Computed values

With HSE, we obtain for hexagonal HfZr$_{5}$O$_{6}$ (P$\bar{6}$2m) a bulk modulus K of 217 GPa.
With SevenNet-l3i5 (machine-learned potential), we obtain for ScSb2O4Cl (P4/mmm) a bulk modulus K of 90 GPa.
Calculations on MgCuGaTe3 (Cm) (on the lattice of MgCuInTe3) with PET-OMat-S+D3(BJ) (machine-learned potential) yield a bulk modulus K of 35 GPa.
With MACE-MPA-0 (machine-learned potential), we obtain for tetragonal RuIn$_{2}$ (P4/mmm) a bulk modulus K of 91 GPa.
Calculations on orthorhombic NiAu$_{4}$Cu$_{3}$ (Pmmm) with PET-OMat-S (machine-learned potential) yield a bulk modulus K of 145 GPa.
With HSE, we obtain for cubic Cs$_{2}$NaFeF$_{6}$ (Fm$\bar{3}$m) a bulk modulus K of 37 GPa.
With PET-OMat-S (machine-learned potential), we obtain for monoclinic Fe$_{3}$Au$_{5}$CoNi (Pm) a bulk modulus K of 145 GPa.
Calculations on orthorhombic SrH$_{2}$F$_{4}$ (Fddd) with r²SCAN yield a bulk modulus K of 49 GPa.
With HSE, we obtain for Ta7Fe (Im-3m) a bulk modulus K of 203 GPa.
With SevenNet-0 (machine-learned potential), we obtain for monoclinic MnAu$_{3}$Cu (C2/c) (remark: doubtful: it relaxed to a cell whose proportions differ from the given one's by over 8%) a bulk modulus K of 105 GPa.
Calculations on rhombohedral RbBiS$_{2}$ (R$\bar{3}$m) with GGA-PBEsol yield a bulk modulus K of 42 GPa.
Calculations on orthorhombic BeHg$_{3}$STe$_{3}$ (Amm2) with PET-OMat-S (machine-learned potential) yield a bulk modulus K of 41 GPa.
With GGA-PBEsol, we obtain for orthorhombic NbCoNiCu (Pmmm) a bulk modulus K of 219 GPa.
Calculations on Ag5Pt4Ni (Pmmm) with EAM (force field) yield a bulk modulus K of 183 GPa.
Calculations on monoclinic La$_{6}$Bi$_{3}$PSe$_{2}$ (C2/m) with GGA-PBEsol yield a bulk modulus K of 63 GPa.
Calculations on tetragonal TaW$_{4}$Cr$_{4}$ (I4/mmm) with SevenNet-0 (machine-learned potential) yield a bulk modulus K of 270 GPa.
Calculations on KInBiH (P3m1) with PET-OMat-S (machine-learned potential) yield a bulk modulus K of 20 GPa.
Calculations on Fe2CoGe (P4/mmm) with HSE (remark: doubtful) yield a bulk modulus K of 131 GPa.
Calculations on orthorhombic Ru$_{3}$Pt (Imm2) (in the unit cell of Ru$_{3}$Ni) with SevenNet-0 (machine-learned potential) yield a bulk modulus K of 438 GPa.
Calculations on tetragonal Ta$_{2}$MoSi$_{2}$ (P4/mbm) with r²SCAN yield a bulk modulus K of 231 GPa.
Calculations on FrLiHgTe2 (I-4m2) with GGA-PBEsol yield a bulk modulus K of 21 GPa.
With GGA-PBEsol, we obtain for cubic Pt$_{7}$Pb (Fm$\bar{3}$m) (in the unit cell of Pt$_{7}$Ge) a bulk modulus K of 323 GPa.
With rVV10, we obtain for tetragonal Tl$_{2}$HCl (P4/mmm) a bulk modulus K of 24 GPa.
With MACE-MPA-0 (machine-learned potential), we obtain for rhombohedral ordered InP$_{0.8}$As$_{0.2}$ (R$\bar{3}$m) a bulk modulus K of 76 GPa.
With GGA-PBEsol, we obtain for rhombohedral K$_{2}$FeSe$_{2}$O$_{6}$ (R$\bar{3}$m) a bulk modulus K of 57 GPa.
Calculations on LiIn2BiSe2 (I-4m2) with PET-MAD-S 1.6 (machine-learned potential) yield a bulk modulus K of 34 GPa.
Calculations on HfAuCuIn (F-43m) with GGA-PBEsol yield a bulk modulus K of 144 GPa.
With rVV10, we obtain for triclinic C$_{6}$H$_{5}$BrN$_{2}$ (P$\bar{1}$) a bulk modulus K of 13 GPa.
Calculations on hexagonal CaZnGe (P6$_{3}$/mmc) with GGA-PBEsol yield a bulk modulus K of 55 GPa.
With PET-OMAD-S (machine-learned potential), we obtain for monoclinic ZnTeSe$_{4}$ (P2/c) a bulk modulus K of 23 GPa.
Calculations on Cs2TeO4 (I4/mmm) with SevenNet-0 (machine-learned potential) (remark: doubtful: it relaxed to a cell whose proportions differ from the given one's by over 8%) yield a bulk modulus K of 24 GPa.
Calculations on tetragonal TaCo$_{2}$Al$_{5}$ (I4/mmm) with GGA-PBEsol yield a bulk modulus K of 157 GPa.